DFT results

clean monoclinic WO3(001) substrate after HBr adsorption, coverage 0.92 per nm², reacted: split into Br (on W) and H (on O), 1 Br-H bond opened by RPBE-D3//r2SCAN+rVV10 (remark: not checked against measurements; other products may be lower) → reactive adsorption energy from the gas (negative if exothermic) -0.16 eV